Crystal	Symmetry	Method	Remark	Magnetic moment [μB/atom]
Li2CdTiO4	I-42m	r2SCANh	-	0.00
Hg3Ti2O7	Cmc21	r2SCAN+rVV10	-	0.00
CdPt3O6	Cmmm	r2SCAN+U	-	0.00
Ba3Ta2O8	R-3m	DFT (r2SCAN)	-	0.00
Pt5CdP	P4/mmm	DFT (r2SCAN)	-	0.00
CaIr2Ga2	Fddd	DFT (r2SCAN)	-	0.00
Na2Zn2Si2O7	Ama2	DFT (r2SCAN)	-	0.00
AgMg2AlTe4	Pmn21	DFT (r2SCAN)	-	0.00
Ti9SnO20	I-4	DFT (r2SCAN)	-	0.00
Y3C2	P-3m1	optB86b-vdW	-	0.00
CdAl4As4Se	R3m	hybrid DFT (HSE06)	-	0.00
Th5C4	R-3m	DFT (r2SCAN)	the magnetic order is undecided	0.07
YCo2B2	I4/mmm	r2SCAN+rVV10	-	0.00
aragonite-type lead(II) carbonate	-	r2SCAN+rVV10	-	0.00
As2Te2S	R-3m	r2SCAN+D4	-	0.00
Ca4Ir6O19	I23	DFT (r2SCAN)	-	0.00
NbNiP2	Pnma	DFT (r2SCAN)	-	0.00
KPtAg	Imma	r2SCAN+rVV10	-	0.00
ErBiO3	R3c	hybrid DFT (HSE06)	4f moments left out	0.00
Rb3RhF6	Fm-3m	r2SCAN+rVV10	-	0.00
AgCdO2	P-1	hybrid DFT (HSE06)	-	0.00
defect chalcopyrite ZnGa2Se4	I-4	r2SCAN+rVV10	-	0.00
SrHfGeO5	C2/c	r2SCAN+rVV10	-	0.00
SrAu2SiSe4	C2221	r2SCAN+rVV10	-	0.00